When TiMoCu$_{2}$ [P4mm, no. 99] is calculated with DFT (PBEsol), the energy of formation is 0.1 eV/atom.
When clinopyroxene MgGeO3 [C2/c] is calculated with PBE+D3(BJ) (remark: doubtful: it includes the strain energy of another functional's geometry), the energy of formation is -2.2 eV/atom. When MgGeO3 (phase not stated) is measured, the formation enthalpy is -1208.3 kJ/mol (298 K).
When ordered Cd$_{0.875}$Zn$_{0.125}$Se [P3m1, no. 156] is calculated with DFT (LDA) (remark: doubtful: it includes the strain energy of another functional's geometry), the energy of formation is -0.5 eV/atom.
We ran DFT (PBEsol) on WMoO6 [P21] and found that its energy of formation is -2.1 eV/atom.
We ran DFT (PBE) on ordered Zr$_{0.375}$Ti$_{0.625}$Si [Pmm2, no. 25] and found that its energy of formation is -0.5 eV/atom.
We ran r2SCAN+rVV10 on Ga5AlN6 [R3] and found that its energy of formation is -0.9 eV/atom.
We ran DFT (PBE) on CdZn$_{5}$O$_{6}$ [Cm, no. 8] and found that its energy of formation is -1.3 eV/atom.
We ran DFT (PBEsol) on ZrSnSe$_{4}$ [Cmmm, no. 65] and found that its energy of formation is -0.7 eV/atom.